r2SCAN+rVV10 gives the (100) surface of NiTaO4 (space group I41md) (9.8 Å film) a specific surface energy of 1.15 J m⁻².
HSE06 hybrid DFT predicts that a (10-10)-oriented V3W3Ge2 surface (space group R32, #155) (9.8 Å thick film) (remark: doubtful: it includes the strain energy of another functional's geometry) has a specific surface energy of 2.90 J m⁻².
vdW-DF2 predicts that a (100)-oriented CuIrS2 surface (space group P2_1/m, #11) (11.8 Å thick film) (remark: doubtful: it includes the strain energy of another functional's geometry) has a specific surface energy of 0.63 J m⁻².
HSE06 hybrid DFT predicts that the (11-20) surface of NbAuAl (space group P-6m2) (10.9 Å film) (remark: doubtful: it includes the strain energy of another functional's geometry) has a specific surface energy of 1.78 J m⁻².
rev-vdW-DF2 gives a (11-20)-oriented BaAuSn surface (space group P6_3/mmc, #194) (9.4 Å thick film) (remark: doubtful: it includes the strain energy of another functional's geometry) a specific surface energy of 0.71 J m⁻².
rev-vdW-DF2 gives a (110)-oriented RuB surface (space group I4_1md, #109) (9.0 Å thick film) (remark: doubtful: it includes the strain energy of another functional's geometry) a specific surface energy of 3.13 J m⁻².
MS-PBEl predicts that a (110)-oriented Mg3Ir2Ag surface (space group P4/mmm, #123) (4.5 Å thick film) (remark: doubtful: it includes the strain energy of another functional's geometry) has a specific surface energy of 1.30 J m⁻².
SevenNet-l3i5 (machine-learned potential) gives a (10-10)-oriented Y2CuAl3 surface (space group P6_3/mmc, #194) (4.8 Å thick film) a specific surface energy of 0.92 J m⁻².
r2SCAN+D3(BJ) predicts that a (110)-oriented Ca3Mg4Sc surface (space group P4/mmm, #123) (8.0 Å thick film) has a specific surface energy of 0.85 J m⁻².
r2SCAN+rVV10 gives the (010) surface of MoInO4 (space group Cmmm) (13.6 Å film) a specific surface energy of 0.99 J m⁻².
AM05 gives a (001)-oriented CaNiIn2 surface (space group Cmcm, #63) (11.3 Å thick film) (remark: doubtful: it includes the strain energy of another functional's geometry) a specific surface energy of 1.24 J m⁻².
PET-OMat-S (machine-learned potential) gives the (110) surface of Ti2MoMn3 (space group P4/mmm) (6.2 Å film) a specific surface energy of 2.54 J m⁻².
BLYP predicts that the (10-10) surface of Ir5Pd (space group P-3m1) (7.0 Å film) (remark: doubtful: it includes the strain energy of another functional's geometry) has a specific surface energy of 2.07 J m⁻².
DFT (PBEsol) gives a (010)-oriented Au2Cu13 surface (space group P-1, #2) (10.8 Å thick film) a specific surface energy of 1.74 J m⁻².
r2SCAN meta-GGA predicts that a (100)-oriented CaCuAl surface (space group Pnma, #62) (7.0 Å thick film) has a specific surface energy of 1.08 J m⁻².
PET-OMAD-S (machine-learned potential) gives a (110)-oriented CaZnP surface (space group C2/m, #12) (3.7 Å thick film) a specific surface energy of 0.94 J m⁻².
r2SCAN+SOC predicts that a (010)-oriented RhCu5 surface (space group C2/m, #12) (3.6 Å thick film) (remark: doubtful: it includes the strain energy of another functional's geometry) has a specific surface energy of 1.88 J m⁻².
DFT-LDA gives a (100)-oriented KZrF5 surface (space group Immm, #71) (10.4 Å thick film) (remark: doubtful: it includes the strain energy of another functional's geometry) a specific surface energy of 0.38 J m⁻².
SevenNet-l3i5 (machine-learned potential) predicts that the (101) surface of ZrCr2Al4 (space group I4/mmm) (11.8 Å film) has a specific surface energy of 1.66 J m⁻².
DFT (PBEsol) gives a (001)-oriented Ni2SeTe2 surface (space group P-1, #2) (9.9 Å thick film) (remark: doubtful: the cells may differ in a second way, such as a distortion that only some of them made, so their differences needn't come from the stated change) a specific surface energy of 0.15 J m⁻².
r2SCAN meta-GGA predicts that a (10-10)-oriented In2AlPAs2 surface (space group P-3m1, #164) (10.0 Å thick film) has a specific surface energy of 0.58 J m⁻².
PET-OMat-S (machine-learned potential) gives a (100)-oriented CaNi2O5 surface (space group Pmmn, #59) (7.2 Å thick film) a specific surface energy of 0.75 J m⁻².
r2SCAN+D3(BJ) gives a (10-10)-oriented MgS surface (space group P6_3mc, #186) (6.9 Å thick film) (remark: doubtful: it includes the strain energy of another functional's geometry) a specific surface energy of 0.83 J m⁻².
DFT-LDA gives a (001)-oriented TiTa2Ge3Si3 surface (space group C2, #5) (6.7 Å thick film) (remark: doubtful: it includes the strain energy of another functional's geometry) a specific surface energy of 2.46 J m⁻².
WC gives a (100)-oriented Cs2PdH4 surface (space group P4_2/mnm, #136) (9.2 Å thick film) a specific surface energy of 0.19 J m⁻².
HSE06 hybrid DFT predicts that a (110)-oriented Sc4PdAg3 surface (space group P4/mmm, #123) (9.4 Å thick film) (remark: doubtful: it includes the strain energy of another functional's geometry) has a specific surface energy of 1.21 J m⁻².
r2SCAN meta-GGA gives a (100)-oriented TiPd2Au4 surface (space group C2/m, #12) (9.0 Å thick film) a specific surface energy of 1.44 J m⁻².
HSE06 hybrid DFT predicts that the (100) surface of K2NaSbO4 (space group I-4) (15.3 Å film) (remark: doubtful: it includes the strain energy of another functional's geometry) has a specific surface energy of 0.32 J m⁻².
DFT (PBEsol) gives a (11-20)-oriented LuScO3 surface (space group P6_3/mmc, #194) (7.0 Å thick film) a specific surface energy of 1.34 J m⁻².
DFT (PBEsol) gives a (100)-oriented Mg4RhNi surface (space group I422, #97) (9.3 Å thick film) a specific surface energy of 1.47 J m⁻².
PET-MAD-S 1.6 (machine-learned potential) gives the (100) surface of IrIn (space group C2/m) (6.5 Å film) (remark: doubtful: the cells may differ in a second way, such as a distortion that only some of them made, so their differences needn't come from the stated change) a specific surface energy of 0.90 J m⁻².
r2SCAN+SOC predicts that a (001)-oriented La5RuTe4 surface (space group I4/m, #87) (9.6 Å thick film) (remark: doubtful: it includes the strain energy of another functional's geometry) has a specific surface energy of 0.46 J m⁻².